1. reaction CH₃OH* → CH₃* + OH* on Ru(0001) precovered with 2.5 acac per nm², 1.59 nm² cell, acac: acetylacetonate: harmonic transition-state theory on RPBE//rev-vdW-DF2 (remark: the barrier may be too high, as the path starts above the reactants' lowest state; the barrier may be too low, as DFT didn't follow the whole path; the reactant is unbound in this method, so this means little) log10 of the forward rate constant in s⁻¹ (200 °C) 3.9, log10 of the forward rate constant in s⁻¹ (300 °C) 5.7, log10 of the forward rate constant in s⁻¹ (400 °C) 7.0
2. the reaction MoBr4* + Si* → MoBr3* + SiBr* on Si-terminated tetragonal MoSi2(112) precovered with 16.9 Si per nm², 1.24 nm² cell: harmonic transition-state theory on rev-vdW-DF2 (remark: this method missed its lab check on clean surfaces' barriers; the surface itself rearranges; the layer rearranges into a lower form than its reference; an adsorbed state may be short-lived; the layer has a lower arrangement that the search missed; may be too fast, as any rise to the separated fragments isn't counted) log10 of the forward rate constant in s⁻¹ (200 °C, per site at unit coverages) 8.3, log10 of the forward rate constant in s⁻¹ (300 °C, per site at unit coverages) 9.1, log10 of the forward rate constant in s⁻¹ (400 °C, per site at unit coverages) 9.6
3. Ir(hfac)(CO)₂(ads) → Ir(CF₃C(O)CC(CF₃)O)(CO)₂(ads) + H(ads) on Ir(211) bearing 2.2 Si atoms per square nanometre, 1.82 nm² cell, hfac: hexafluoroacetylacetonate: harmonic transition-state theory on r²SCAN+rVV10//rev-vdW-DF2 (remark: the same calculation in rev-vdW-DF2 missed its lab check on clean surfaces' barriers; may be too fast, as any rise to the separated fragments isn't counted) log10 of the forward rate constant in s⁻¹ (200 °C) 8.9, log10 of the forward rate constant in s⁻¹ (300 °C) 9.8, log10 of the forward rate constant in s⁻¹ (400 °C) 10.4, log10 of the reaction probability per collision from the gas (300 °C) 0.0
4. elementary step Mo((CH₃)₃CN)2(N(CH₃)₂)2(ads) → Mo(CH₃C(CH₂)(CH₃)N)((CH₃)₃CN)(N(CH₃)₂)2(ads) + H(ads) on CO-precovered Mo(321) (5.4 CO nm⁻²), periodic surface cell of 1.67 square nanometres: harmonic transition-state theory on optB88-vdW//rev-vdW-DF2 (remark: the same calculation in rev-vdW-DF2 missed its lab check on clean surfaces' barriers; may be too fast, as any rise to the separated fragments isn't counted) log10 of the forward rate constant in s⁻¹ (200 °C) 6.8, log10 of the forward rate constant in s⁻¹ (300 °C) 8.0, log10 of the forward rate constant in s⁻¹ (400 °C) 8.7, log10 of the reaction probability per collision from the gas (300 °C, if the layer doesn't block it) 0.0
5. splitting of CHN(C)CHCHN* into CHCHN* + CHNC* on the mixed cobalt/silicon-terminated CoSi₂(110) surface: harmonic transition-state theory on RPBE//rev-vdW-DF2 (remark: the surface itself rearranges; the barrier may be far too high, as the path may not begin at the reactant's lowest pose) log10 of the forward rate constant in s⁻¹ (200 °C) 8.9, log10 of the forward rate constant in s⁻¹ (300 °C) 9.7, log10 of the forward rate constant in s⁻¹ (400 °C) 10.3
6. the reaction HCOOH* → HCO* + OH* on Rh(111) precovered with 2.5 Me-amd per nm², 1.57 nm² cell, Me-amd: N,N'-dimethylacetamidinate: harmonic transition-state theory on rev-vdW-DF2 (remark: this method missed its lab check on clean surfaces' barriers; the barrier may be too high, as the path starts above the reactants' lowest state) log10 of the forward rate constant in s⁻¹ (200 °C) 5.6, log10 of the forward rate constant in s⁻¹ (300 °C) 6.5, log10 of the forward rate constant in s⁻¹ (400 °C) 7.2, log10 of the backward rate constant in s⁻¹ (300 °C, per site at unit coverages) 7.1
7. reaction Al(N(CH3)2)(iPr-amd)* → Al(N(CH3)2)* + iPr-amd* on Al/Cu-terminated θ-CuAl2(101), iPr-amd: N,N'-diisopropylacetamidinate: harmonic transition-state theory on optB88-vdW//rev-vdW-DF2 (remark: the same calculation in rev-vdW-DF2 missed its lab check on barriers; the saddle has no imaginary mode on a rigid slab; the surface itself rearranges; the barrier may be too low, as DFT didn't follow the whole path; DFT didn't follow the whole path) log10 of the forward rate constant in s⁻¹ (200 °C) -3.4, log10 of the forward rate constant in s⁻¹ (300 °C) -0.7, log10 of the forward rate constant in s⁻¹ (400 °C) 1.2, log10 of the backward rate constant in s⁻¹ (300 °C, per site at unit coverages) 5.1
8. the reaction Pt(CH3)3(Cp)* → Pt(cyclo[CCHCHCHCH])(CH3)3* + H* on Pt(111): harmonic transition-state theory on rev-vdW-DF2 (remark: this method missed its lab check on barriers; the barrier may be too low, as DFT didn't follow the whole path) log10 of the forward rate constant in s⁻¹ (200 °C) 8.0, log10 of the forward rate constant in s⁻¹ (300 °C) 8.9, log10 of the forward rate constant in s⁻¹ (400 °C) 9.5, log10 of the reaction probability per collision from the gas (300 °C) 0.0
9. the reaction AlH2(N(CH3)2)* → AlH(N(CH3)2)* + H* on Al-terminated NiAl(100): harmonic transition-state theory on optB88-vdW//rev-vdW-DF2 (remark: the same calculation in rev-vdW-DF2 missed its lab check on barriers) log10 of the forward rate constant in s⁻¹ (200 °C) 9.6, log10 of the forward rate constant in s⁻¹ (300 °C) 10.3, log10 of the forward rate constant in s⁻¹ (400 °C) 10.8, log10 of the backward rate constant in s⁻¹ (300 °C, per site at unit coverages) 10.0, log10 of the reaction probability per collision from the gas (300 °C) 0.0